DFT results

Q: What does DFT-LDA give for InB₄P₂As₃ (Imm2)?
A: The density of states within about 0.2 eV of the Fermi energy is 0.109 states/eV per atom.

Q: What does vdW-DF2 give for La4PdCuZn2 (P-6m2)?
A: The density of states within about 0.2 eV of the Fermi energy is 1.306 states/eV per atom.

Task: estimate the GGA-PBEsol result for Al₃Ni (Pmmm) (-1.6% (010) biaxial strain).
Answer: density of states within about 0.2 eV of the Fermi energy 0.403 states/eV per atom, ⟨v_F⟩ 7.321 10⁵ m/s, total energy per atom referenced to zero strain 4.538 meV per atom and ⟨σ_∥⟩ (tension positive) -3.604 GPa

Task: estimate the PBEsol+SOC result for Ni₄Pt (I4/m).
Answer: density of states within about 0.2 eV of the Fermi energy 1.548 states/eV per atom, maximum site-projected spin moment 0.612 Bohr magnetons and highest atom-resolved orbital moment m_L in absolute value 0.102 Bohr magnetons

Q: What does GGA-PBEsol give for Co₂Ta (Fd3̄m) (pressurized to 3 GPa)?
A: The density of states within about 0.2 eV of the Fermi energy is 1.393 states/eV per atom, the spin polarization near the Fermi level is -14.82 % and the maximum site-projected spin moment is 0.291 Bohr magnetons.

Task: estimate the GGA-PBEsol result for Nb₃TaB₄ (Pm3̄m).
Answer: density of states within about 0.2 eV of the Fermi energy 0.213 states/eV per atom

Q: What does PBEsol+SOC give for AgRh₇ (Fm3̄m)?
A: The density of states within about 0.2 eV of the Fermi energy is 1.617 states/eV per atom.

Task: estimate the r²SCAN result for Ni₂RhIrMo₄ (P4/mmm).
Answer: density of states within about 0.2 eV of the Fermi energy 0.827 states/eV per atom, Voigt–Reuss–Hill shear modulus 119.0 GPa, E_Hill 313.0 GPa, second-order elastic constant C11 359.1 GPa, second-order elastic constant C12 262.3 GPa and second-order elastic constant C13 218.5 GPa

Q: What does WC give for MnFe5PtNi (Amm2)?
A: The density of states within about 0.2 eV of the Fermi energy is 1.046 states/eV per atom, the spin polarization near the Fermi level is -25.69 % and the maximum site-projected spin moment is 2.967 Bohr magnetons.

Q: What does v2-sregTM give for MnBaAs (P4/nmm)?
A: The density of states within about 0.2 eV of the Fermi energy is 0.581 states/eV per atom, the spin polarization near the Fermi level is -34.09 % and the maximum site-projected spin moment is 2.039 Bohr magnetons.

Q: What does GGA-PBEsol give for NiRu₅W₂ (Amm2)?
A: The density of states within about 0.2 eV of the Fermi energy is 0.673 states/eV per atom.

Task: estimate the MS1 result for SnVGe (P3₁12).
Answer: density of states within about 0.2 eV of the Fermi energy 0.432 states/eV per atom, spin polarization near the Fermi level -5.86 % and maximum site-projected spin moment 1.050 Bohr magnetons

Q: What does mBEEF give for CaCoGe (P4/nmm) (remark: doubtful: it relaxed to a cell whose proportions differ from the given one's by over 8%)?
A: The density of states within about 0.2 eV of the Fermi energy is 0.520 states/eV per atom.

Task: estimate the HSEsol result for BiTi₂Sb₃ (Fmm2).
Answer: density of states within about 0.2 eV of the Fermi energy 0.201 states/eV per atom

Task: estimate the vdW-DF result for In₂Se₃ (R3̄m) (constrained to the In₂S₃ lattice).
Answer: density of states within about 0.2 eV of the Fermi energy 0.142 states/eV per atom

Task: estimate the r²SCAN result for Al₂Zr₅B₃ (R3̄m).
Answer: density of states within about 0.2 eV of the Fermi energy 0.634 states/eV per atom